compound	space group	case	functional	remark	result
N-bonded H$_i$⁺ at the (21$\bar{3}$0) 180° domain wall in w-GaN	-	array of kinks spaced 2.5 cells apart on an IDB*, wall moves as the kinks move, defect of charge +1, wall area 87 Å²/defect	PBEsol on r2SCAN+rVV10 geometries	not checked against measurements	barrier for the same area of wall without the defect 1.095 eV
bond scission in Ni(CO)$_4$* to give Ni(CO)$_3$* and CO* on the NiSi(111) slab terminated by Ni and Si and precovered with silicon at 2.6 atoms/nm²	-	periodic surface cell of 1.16 square nanometres	RPBE//rev-vdW-DF2	only an estimate, as no saddle converged; it binds differently on the clean surface; the clean surface's value is doubtful	energy of the transition state less that on the clean surface, both relative to the gas 0.63 eV
α-quartz O$_2$Si	No. 154	defect pair of a substitutional Mg impurity at the Si site and a substitutional B impurity at the Si site, charge 0, spin 1/2, about C1 symmetry, nucleus: Si with 4 O at 1.59 to 1.72 Å, 2.43 Å from the atom with the most spin	PBEsol on HSE06 geometries	-	net spin on the atom (in its Voronoi cell) 0.004 electrons
a-InZnO (In:Zn = 1:3)	-	Zn atom (bonded to 4 O; 2.40 Å from the defect) at an O vacancy (charge 0; the missing O was bonded to 1 In and 3 Zn; nearest metals Zn at 1.7 Å, In at 1.9 Å, Zn at 2.1 Å, Zn at 2.4 Å and Zn at 3.2 Å)	r²SCAN	not checked against measurements; a learned potential made the glass; it may ionize in a larger cell; with the core hole its sign may differ	initial-state Zn 1s binding-energy shift (relative to its element's mean in the defect-free film) 0.25 eV; initial-state Zn 1s binding-energy shift (relative to the same atom without the defect) 0.52 eV
acetylacetone (enol) adsorbed on fluorinated bixbyite Y2O3(111), with 3.1 bridging F per nm²	-	coverage 0.52 per nm², reacted: split into C5H7O2 (on Y) and H (on O), 1 O-H bond opened	rev-vdW-DF2//r2SCAN+rVV10	not checked against measurements; other products may be lower	reactive adsorption energy from the gas (negative if exothermic) -2.32 eV
V_O defect in the interface region of Si$_4$O$_5$N$_2$ on Si(001)	-	0.3 Å into the amorphous Si4O5N2 from interface 1, total charge 0, reaction: Si-Si + NH3 → Si-NH2 + H-Si	HISS	one path at one site in one model; an end point may not be fully relaxed; not checked against measurements	energy of the final state relative to the neutral site alone and NH3 in the gas -1.01 eV
gaseous Pt(CO)2(CNMe)	-	name: dicarbonyl(methyl isocyanide)platinum	ωB97X-D3(BJ)	-	zero-point energy 1.718 eV
gas-phase reaction AuMe3(py) → AuMe3 + pyridine	-	py: pyridine	a collision-limit estimate on r2SCAN-D4//PBE0-D3(BJ)	not checked against measurements	log10 of an upper bound on the high-pressure rate constant in s⁻¹ (200 °C) 5.6; log10 of an upper bound on the high-pressure rate constant in s⁻¹ (300 °C) 7.9; log10 of an upper bound on the high-pressure rate constant in s⁻¹ (400 °C) 9.6
clean (110) facet of Ta	-	aniline adsorbed, A = 1.23 nm², P = 10 Pa	transition-state theory on r2SCAN+rVV10	-	log10 of the equilibrium fractional coverage by the intact molecule, ignoring reactions (250 °C) 0.0
Ca and Ge co-doped wurtzite GaN (16.7% and 16.7% of cation sites, respectively)	-	relaxed lattice parameters and positions (zero stress), one Ga$_{32}$Ca$_8$Ge$_8$N$_{48}$ SQS, no configurational averaging	GGA-PBEsol	the same calculation in HSE06 missed its lab check	theoretical band gap (counting any defect levels) 0.92 eV
NTa	No. 187	structure type WC, shear plane (11$\bar{2}$2), shear direction [$\bar{1}$$\bar{1}$23], other σ$_{ij}$ = 0	r²SCAN	-	shear modulus (at small strain) 300 GPa
reaction Cu(vtms)* → Cu* + vtms* on Al-terminated θ-CuAl2(001)	-	vtms: vinyltrimethylsilane, SiC5H12	harmonic transition-state theory on optB88-vdW//rev-vdW-DF2	the same calculation in rev-vdW-DF2 missed its lab check on barriers; the surface itself rearranges; the saddle has no imaginary mode on a rigid slab	log10 of the backward rate constant in s⁻¹ (300 °C, per site at unit coverages) 8.2
NaPb$_3$	No. 221	structure optimized with r2SCAN	r2SCAN + Boltzmann transport with a constant mean free path	this method missed its lab check	apparent carrier density from the size of the mean Hall coefficient at 295 K 6.40 ×10²² cm⁻³; Hall mobility at 295 K per nm of mean free path 0.964 cm²/(V s)
the reaction Rh(acac)(CO)2* → Rh(CH3C(O)CC(CH3)O)(CO)2* + H* on Al/Rh-terminated RhAl(110)	-	acac: acetylacetonate	harmonic transition-state theory on rev-vdW-DF2	this method missed its lab check on barriers; further bonds break past the saddle	log10 of the forward rate constant in s⁻¹ (200 °C) 11.8; log10 of the forward rate constant in s⁻¹ (300 °C) 12.2; log10 of the forward rate constant in s⁻¹ (400 °C) 12.5; log10 of the backward rate constant in s⁻¹ (300 °C, per site at unit coverages) 6.9; log10 of the reaction probability per collision from the gas (300 °C) 0.0
Cu$_8$Rb$_3$Se$_6$	No. 12	r²SCAN geometry, b < c < a setting	r2SCAN + Boltzmann transport with a constant mean free path	not checked against measurements	transverse orbital magnetoresistance Δρ/ρ (averaged over three axes, with field times mean free path at 100 T nm) 2.5 %; transverse orbital magnetoresistance Δρ/ρ (averaged over three axes, with field times mean free path at 1000 T nm) 59 %; longitudinal orbital magnetoresistance Δρ/ρ (averaged over three axes, with field times mean free path at 100 T nm) 2.2 %; longitudinal orbital magnetoresistance Δρ/ρ (averaged over three axes, with field times mean free path at 1000 T nm) 42 %
an N vacancy near the interface of Si3N4 on the polar faces of Al0.25Ga0.75N	-	1.8 Å into the amorphous Si3N4 from interface 2, the N face, (000-1), of Al0.25Ga0.75N against Si3N4, at a site bonded to 3 Si	HSE	one site in one model	net spin moment (charge state -1) 0.00 μB; shortest distance across the vacancy, Si-Si (charge state -1) 2.44 Å
bare W(110)	-	reaction Mo(NtBu)2(NMe2)2 → C12H29MoN4* + H* (by C-H scission; Mo(NtBu)2(NMe2)2 = bis(tert-butylimido)bis(dimethylamido)molybdenum), 1.48 nm² cell	r2SCAN+rVV10	this method missed its lab check on barriers	activation barrier (from the adsorbed state) 0.40 eV; transition-state energy (relative to the separated reactants) -5.17 eV
tausonite (O$_3$SrTi)	-	interstitial B	HSE06 + a hydrogenic model with r2SCAN's band mass	a lower state may be missing; the host's gap is unsure; this method missed its lab check	transition level above valence band (+3/+2) 3.33 eV; transition level below conduction band (+3/+2) 0.00 eV; transition level above valence band (+2/+1) 3.33 eV; transition level below conduction band (+2/+1) 0.00 eV; transition level above valence band (+1/0) 3.33 eV; transition level below conduction band (+1/0) 0.00 eV
atomic O adsorbed on Si-terminated tetragonal WSi2(112)	-	-	rev-vdW-DF2	the surface itself rearranges	shortest bond from adsorbate O to surface Si 1.71 Å
free-standing monolayer 2H-WSe2	-	-	dielectric-dependent range-separated hybrid r2SCAN	-	theoretical band gap 2.58 eV
an isolated pair of neutral Mn and Ba atoms	-	lowest electronic state found, relative to the separate atoms	scalar-relativistic r2SCAN	not checked against measurements	interaction energy (1.3 Å apart) 39.17 eV; interaction energy (1.4 Å apart) 24.93 eV; interaction energy (1.5 Å apart) 15.79 eV; interaction energy (1.6 Å apart) 9.971 eV; interaction energy (1.8 Å apart) 3.708 eV; interaction energy (2 Å apart) 1.163 eV
the reactant complex of the gas-phase reaction CH3CH2OH + Si(NH2)4 → NH3 + Si(NH2)3(OCH2CH3)	-	singlet; second reactant: a molecular model of an amino group; surface modeled: silicon nitride	ωB97X-D3(BJ)	-	Si-O distance (bond that the reaction forms) 3.58 Å; Si-O Mayer bond order (bond that the reaction forms) 0.00
amorphous TiO$_2$ surface with an OH density of 4.1 nm⁻²	-	reaction C3H9OSi* + H2 → C3H10OSi + H* at a full inhibitor layer of (dimethylamino)trimethylsilane (bound by SiMe3(NMe2) + H* → SiC3H9* + C2H7N; 3.4 per nm²), A = 1.46 nm², P = 10 Pa	transition-state theory on r2SCAN+rVV10	this method missed its lab check on layers' densities and losses; one patch of a glass that a learned potential made	log10 of the reaction probability per collision (250 °C) -19.0
α-Al2O3	R-3c	F on O's site next to a vacancy of O, charge 0, spin 1/2, about C1 symmetry, nucleus: O with 4 Al at 1.84 to 1.98 Å, 3.79 Å from the atom with the most spin	DD-PBE0 on HSE06 geometries	-	isotropic ¹⁷O hyperfine coupling a -31.3 MHz; axial ¹⁷O hyperfine coupling b (A∥ = a + 2b) -2.76 MHz; quadrupole coupling eQVzz/h of ¹⁷O 2.44 MHz; net spin on the atom (in its Voronoi cell) 0.020 electrons